Calculated properties

| Formula | Symmetry | System | Functional | Remark | Result | measured |
|---|---|---|---|---|---|---|
| Al2Sn | I4/mmm | - | rev-vdW-DF2 | doubtful: it relaxed to a cell whose proportions differ from the given one's by over 8% | elastic constant C13 43.54 GPa; elastic constant C33 59.63 GPa; elastic constant C44 6.41 GPa; Poisson's ratio (Hill average) 0.436; longitudinal speed of sound in a polycrystal 3.625 km/s; transverse speed of sound in a polycrystal 1.219 km/s | - |
| Al2NP | P3m1 | +2.4% uniaxial strain along [1-100], other dimensions held | DFT-PBE | doubtful: the k-mesh, or the interpolation on it, may be too coarse | lowest optical phonon at the zone centre (negative if imaginary) 147.6 cm⁻¹ | - |
| AlN3Sc2 | P-3m1 | - | DFT (r2SCAN) | - | calculated band gap 0.77 eV | - |
| Cl6K2W | Fm-3m | at 1 GPa | WC | - | density of states at the Fermi level 1.135 states/eV per atom | - |
| SSeTi | - | two-dimensional structure, on the lattice of SnSSe | DFT-PBE | doubtful | electron affinity 5.39 eV | - |
| MoS2Te2W | P-6m2 | +2.25% shear strain between [11-20] and [0001] | MACE-MPA-0+D3(BJ) (machine-learned potential) | - | lowest optical phonon at the zone centre (negative if imaginary) 15.30 cm⁻¹ | - |
| wurtzite AlAs | P63mc | - | GW (G0W0@PBE) | - | calculated band gap 2.37 eV | AlAs (zincblende, F-43m): band gap = 2.15 eV (300 K, indirect) |
| FePd2Pt | Pmmm | - | PET-OMat-S (machine-learned potential) | - | shear modulus (Hill average) 80.39 GPa; Young's modulus (Hill average) 192.9 GPa; Poisson's ratio (Hill average) 0.200; longitudinal speed of sound in a polycrystal 3.970 km/s; transverse speed of sound in a polycrystal 2.432 km/s; elastic Debye temperature 330.4 K | - |
| Pb | Im-3m | - | DFT-PBE | doubtful: the cell is unstable against strain in DFT | elastic constant C11 23.15 GPa; elastic constant C12 45.09 GPa; elastic constant C44 14.55 GPa | - |
| As5Ga8Sb3 | Cm | +1.5% uniaxial strain along [001] | PET-OMAD-S (machine-learned potential) | - | energy relative to the unstrained cell 1.458 meV/atom; uniaxial stress, positive in tension 1.263 GPa | - |
| MoS4Zr | Cmmm | - | SCAN | doubtful: it includes the strain energy of another functional's geometry | formation energy -1.01 eV/atom | - |
| BaO6SnSrZr | F-43m | +2% biaxial strain in the (001) plane | rigid-ion Morse (force field) | - | volume 14.6 Å³/atom | - |